Calculated properties

Crystal	Space group	System	Theory	Remark	Surface energy [J/m^2]
chalcopyrite CuInSe2	I-42d	(110) surface, 8.2 Å film	WC	doubtful: it includes the strain energy of another functional's geometry	0.5